With PBEsol, we obtain for the (010) surface of Ga2O3 (Pbcn) (10.0 Å film) a γ_surf of 1.61 J/m2.
Calculations on the (11-20) surface of Zr₂GaC (No. 160) (6.6 Å thick) with HSE06 (remark: doubtful: it includes the strain energy of another functional's geometry) yield a γ_surf of 2.01 J/m2.